* clean (100) surface of TiN, reaction [C6H5N]H* + NiCp2 → [C6H5N]Ni(C5H5)* + CpH (NiCp2 = bis(cyclopentadienyl)nickel) at a full inhibitor layer of aniline (bound by aniline → C6H6N* + ½ H2; 4.5 per nm²), less one molecule per cell,, supercell area of 1.78 nm²: optB88-vdW//r²SCAN+rVV10 (remark: not checked against measurements) reaction energy from the separated reactants to the separated products 0.29 eV
* non-crystalline HfO2 with 6.7 surface OH groups per square nanometer, HfCl4 adsorbed on a full inhibitor layer of phenylphosphonic acid (bound by PhPO3H2 + OH* → PC6H5O3* + H* + H2O; 3.3 per nm²), supercell area of 1.19 nm²: r²SCAN+rVV10 (remark: it binds more strongly between the inhibitors; one patch of a glass that a learned potential made) shortest Cl–H distance between the molecule and an inhibitor (Cl in the molecule, H in the inhibitor) 2.35 Å, shortest Hf–C distance between the molecule and an inhibitor (Hf in the molecule, C in the inhibitor) 2.80 Å, shortest Hf–O distance between the molecule and an inhibitor (Hf in the molecule, O in the inhibitor) 2.19 Å, elevation of the precursor's Hf above the highest non-hydrogen atom of the undisturbed layer -1.8 Å, total Bader charge of the adsorbed molecule -0.12 e
* α-cristobalite SiO2(101) with 4.9 Cl per nm², tetrakis(ethylmethylamido)hafnium adsorbed, 1.63 nm² cell: transition-state theory on optB88-vdW//r²SCAN+rVV10 (remark: not checked against measurements) log10 of the molecular desorption rate constant in s⁻¹ at 150 °C 8.8, log10 of the molecular desorption rate constant in s⁻¹ at 250 °C 10.8, log10 of the molecular desorption rate constant in s⁻¹ at 350 °C 12.2, log10 of the molecular desorption rate constant in s⁻¹ at 450 °C 13.1
* clean W(110), tricarbonyl(cycloheptatriene)molybdenum adsorbed on a full inhibitor layer of aniline (bound by aniline → C6H6N* + ½ H2; 2.7 per nm²), less one molecule per cell,, supercell area of 1.48 nm²: transition-state theory on r²SCAN+rVV10 (remark: not checked against measurements; with estimated vibrations) Arrhenius activation energy of molecular desorption at 250 °C 1.65 eV, base-10 logarithm of the Arrhenius A factor for non-dissociative desorption in s⁻¹ at 250 °C 21.6, log10 of the molecular desorption rate constant in s⁻¹ at 150 °C 1.9, log10 of the molecular desorption rate constant in s⁻¹ at 250 °C 5.7, log10 of the molecular desorption rate constant in s⁻¹ at 350 °C 8.2